Calculated properties

MgZn5Te6 (space group P-31m)
functional: LDA
remark: doubtful: the cell and its end members may not have kept one structure
energy of mixing from MgTe and ZnTe in the P63/mmc structure: 18.36 meV/atom